First-principles data

| compound | symmetry | case | method | remark | surface energy [J m-2] |
|---|---|---|---|---|---|
| ordered GeSe<sub>0.5</sub>S<sub>0.5</sub> (10-3) surface | #11 | - | r2SCAN | - | 0.14 |
| Ga<sub>6</sub>Mg<sub>5</sub> (101) surface | #65 | - | r2SCAN | - | 0.76 |
| VTiCrTe<sub>4</sub> (20-1) surface | #8 | - | r2SCAN | - | 0.29 |
| Ti4WIr3 | Im-3m | (321) surface | r2SCAN | - | 2.61 |
| Sm<sub>2</sub>BaO<sub>4</sub> (302) surface | #62 | - | r2SCAN | - | 1.03 |
| CdAg<sub>2</sub>GeO<sub>4</sub> (101) surface | #82 | - | r2SCAN | - | 0.52 |
| Nb<sub>3</sub>SeS<sub>3</sub> (10-1) surface | #11 | - | r2SCAN+rVV10 | - | 0.95 |
| pabstite (SnBaSi3O9) | - | (10-11) facet | r2SCAN | perhaps lowered by a distortion | 1.48 |
| Sc5MgGa3 | P63/mcm | (10-10) surface | r2SCAN | - | 1.29 |
| W<sub>13</sub>Ti<sub>3</sub> (131) surface | #38 | - | r2SCAN | - | 3.54 |
| Sc<sub>6</sub>SbSe<sub>4</sub> (130) surface | #63 | - | PBEsol | - | 0.69 |
| CuRbO (001) surface | #139 | - | r2SCAN+rVV10 | - | 0.40 |
| beta-Zr<sub>2</sub>O<sub>9</sub>P<sub>2</sub> (100) surface | - | - | r2SCAN+rVV10 | - | 0.73 |
| Rh<sub>6</sub>Ba<sub>5</sub>O<sub>18</sub> (111) surface | #204 | - | r2SCAN | perhaps lowered by a distortion | 0.80 |
| InMg<sub>8</sub> (10-1) surface | #12 | - | r2SCAN | - | 0.64 |
| ordered Mg<sub>0.4</sub>Zn<sub>0.6</sub>Se<sub>0.2</sub>S<sub>0.8</sub> (11-4) surface | #8 | - | r2SCAN+rVV10 | - | 0.68 |
| Sn<sub>3</sub>InSc<sub>2</sub> (118) surface | #141 | - | r2SCAN | - | 0.89 |
| HfFeAl | Cmcm | (100) surface | r2SCAN | - | 2.26 |
| Sr<sub>2</sub>CaB<sub>2</sub>O<sub>6</sub> (310) surface | #15 | - | r2SCAN | - | 0.86 |
| Ti6In2O | C2/m | (401) surface | r2SCAN | - | 1.63 |
| Nd5AsSe4 | Immm | (103) surface | r2SCAN | - | 0.75 |
| Ba<sub>2</sub>P<sub>7</sub>Cl (010) surface | #11 | - | r2SCAN | - | 0.31 |
| Co<sub>2</sub>La<sub>2</sub>Ge<sub>2</sub>N (111) surface | #12 | - | r2SCAN | - | 1.02 |
| Ga<sub>3</sub>NiHf<sub>2</sub> (010) surface | #8 | non-spin-polarized | r2SCAN | - | 1.81 |